With r²SCAN+rVV10 with HSE06 band edges, we obtain for a CdI2/HfNBr heterobilayer (remark: this method failed a lab check: barrier for holes) a barrier height for holes going from HfNBr to CdI2 of -0.341 eV.
Calculations on Sn(100) bonded to baddeleyite-type HfO2(−111) with r²SCAN+rVV10 with HSE06 band edges yield a Schottky barrier Φn of 1.82 eV.
With r²SCAN+rVV10, we obtain for BaSnO3(100) (Pm-3m) covered by BaAgSb(10-10) (P63/mmc) a W_sep of 0.895 J m⁻², a smallest cross-interface atomic separation of 2.42 Å and an interfacial dipole shift of -0.349 eV.
With HSE06 with r²SCAN's spin-orbit shift, we obtain for a WSi2N4/SbI3 heterobilayer a computed bandgap of SbI3 of 2.42 eV and a computed bandgap of WSi2N4 of 2.73 eV.
Calculations on PtCoO2(0001) (R-3m)/Sc2Si2O7(110) (C2/m) with r²SCAN+rVV10 with HSE06 band edges (remark: this method failed a lab check: a barrier's change between two metals on one substrate) yield a Schottky barrier Φn of 2.67 eV and a Schottky barrier Φp of 3.72 eV.
Calculations on a CH/BiOBr heterobilayer with HSE06 with r²SCAN's spin-orbit shift (remark: unreliable, as it has next to no gap) yield a computed bandgap of BiOBr of 3.08 eV and a computed bandgap of CH of 4.32 eV.
Calculations on ZnS(111)A (F-43m) covered by RbLuS2(0001) (R-3m) with r²SCAN+rVV10 yield a W_sep of 0.257 J m⁻², a smallest cross-interface atomic separation of 3.43 Å and an interfacial dipole shift of -2.67 eV.
With r²SCAN+rVV10, we obtain for Si(110) (Fd-3m) covered by K(110) (Im-3m) a smallest cross-interface atomic separation of 3.11 Å and an interfacial dipole shift of -2.84 eV.
With HSE06 + SOC, we obtain for the junction between Ge0.875Si0.125 and Ge, (110) orientation, at the in-plane lattice constant of Si a barrier height for electrons going from Ge0.875Si0.125 to Ge of 0.0124 eV, a barrier height for holes going from Ge0.875Si0.125 to Ge of -0.167 eV, a computed bandgap of Ge0.875Si0.125 of 0.328 eV and a computed bandgap of Ge of 0.173 eV.
Calculations on Pt(001) bonded to MgO(001) with r²SCAN+rVV10 yield an interfacial spacing d of 2.43 Å.
With r²SCAN+rVV10, we obtain for bilayer TaSe2Cl2 (remark: this method failed a lab check: work of separation) a work of separation W_sep of 0.231 J m⁻².
With r²SCAN+rVV10 with HSE06 band edges, we obtain for CaWO4(001) (I41/a) on BiVO4(010) (C2/c) a barrier height for holes going from CaWO4 to BiVO4 of -1.18 eV and a barrier height for electrons going from BiVO4 to CaWO4 of 1.26 eV.
With HSE06, we obtain for CaGa4O7 (C2/c) a minimum vertical separation between the two lowest conduction bands near the CBM (HSE06, up to 5 eV) of 2.84 eV.
With r²SCAN+rVV10 with HSE06 band edges, we obtain for P63/mmc Na3Sb(0001) on Pnma MoO3(100) a barrier height for holes going from Na3Sb to MoO3 of 2.95 eV and a barrier height for electrons going from MoO3 to Na3Sb of 0.638 eV.
With HSE06 + SOC, we obtain for the junction between MgTe0.375S0.625 and MgSe0.5S0.5, (001) orientation, at the in-plane lattice constant of InP a barrier height for electrons going from MgTe0.375S0.625 to MgSe0.5S0.5 of -0.118 eV, a barrier height for holes going from MgTe0.375S0.625 to MgSe0.5S0.5 of 1.17 eV, a computed bandgap of MgTe0.375S0.625 of 2.73 eV and a computed bandgap of MgSe0.5S0.5 of 3.79 eV.
With r²SCAN+rVV10 with HSE06 band edges, we obtain for Sc(0001) bonded to YF3(010) a Schottky barrier Φn of 2.70 eV.
With r²SCAN with HSE06 band edges, we obtain for In on BP(001) (remark: this method failed a lab check: a barrier's change between two contacts on one III–V crystal; this method failed a lab check: a barrier's change between two nitrides or other such compounds on Si or Ge) a Schottky barrier Φn of 1.06 eV and a Schottky barrier Φp of 0.888 eV.
With r²SCAN+rVV10, we obtain for ZrSiO4(110) (I41/amd) covered by SrNb4O6(001) (P4/mmm) a smallest cross-interface atomic separation of 2.28 Å and an interfacial dipole shift of -0.873 eV.
Calculations on Hf(10-10) (P63/mmc)/Ca2Al2O5(110) (Ima2) with r²SCAN+rVV10 with HSE06 band edges (remark: this method failed a lab check: a barrier's change between two metals on one substrate) yield a Schottky barrier Φn of 1.81 eV and a Schottky barrier Φp of 3.48 eV.
Calculations on Ba3In2O6(001) (I4/mmm) covered by Nb(110) (Im-3m) with r²SCAN+rVV10 (remark: this method failed a lab check: work of separation) yield a W_sep of 1.76 J m⁻².
Calculations on TiPtGe(110) (F-43m) covered by RhTe(10-10) (P63/mmc) with r²SCAN+rVV10 (remark: this method failed a lab check: work of separation) yield a W_sep of 2.31 J m⁻².
With r²SCAN+rVV10, we obtain for Cmcm ZrTe5(021) on C2/c SrGa4O7(001) a smallest cross-interface atomic separation of 1.98 Å and an interfacial dipole shift of 0.153 eV.
With r²SCAN+rVV10 with HSE06 band edges, we obtain for Cmcm SnSe(010) on Fm-3m Na2Te(111) a barrier height for holes going from SnSe to Na2Te of 0.634 eV and a barrier height for electrons going from Na2Te to SnSe of -1.60 eV.
Calculations on CaTe(100) (Fm-3m) covered by Pt(100) (Fm-3m) with r²SCAN+rVV10 yield a smallest cross-interface atomic separation of 2.68 Å and an interfacial dipole shift of 2.22 eV.
With r2SCAN, we obtain for PrPd2As2 (I4/mmm) a cell volume per atom of 19.3 A^3/atom.
Calculations on Au(001) on Sc2Si2O7(110) (thortveitite structure) with r²SCAN+rVV10 yield an interfacial spacing d of 2.34 Å.
With r²SCAN+rVV10 with HSE06 band edges, we obtain for C2/c ZrMo2O8(001) on F-43m InSb(110) a barrier height for holes going from ZrMo2O8 to InSb of -3.84 eV and a barrier height for electrons going from InSb to ZrMo2O8 of 0.398 eV.
With r²SCAN+rVV10 with HSE06 band edges, we obtain for C(100) (Fd-3m) on Ba2ZnSb2(010) (Ibam) a barrier height for holes going from C to Ba2ZnSb2 of -1.06 eV and a barrier height for electrons going from Ba2ZnSb2 to C of 3.63 eV.
Calculations on Cmcm ScSi(010) on Pnma IrGe(101) with r²SCAN+rVV10 yield a W_sep of 3.20 J m⁻², a smallest cross-interface atomic separation of 2.37 Å and a contact potential across the interface of -2.29 eV.
With r²SCAN+rVV10 with HSE06 band edges, we obtain for ZrO2(100) (P42/nmc) on BeSe(110) (F-43m) a barrier height for holes going from ZrO2 to BeSe of -3.13 eV and a barrier height for electrons going from BeSe to ZrO2 of -0.769 eV.
Calculations on La2SiO5(100) (P21/c) covered by ZnSiO3(110) (C2/c) with r²SCAN+rVV10 yield a W_sep of 1.19 J m⁻², a smallest cross-interface atomic separation of 1.91 Å and an interfacial dipole shift of 2.51 eV.
Calculations on CdSe(110) (F-43m) covered by Rb2TeCl6(110) (Fm-3m) with r²SCAN+rVV10 yield a W_sep of 0.351 J m⁻², a smallest cross-interface atomic separation of 2.47 Å and an interfacial dipole shift of -0.737 eV.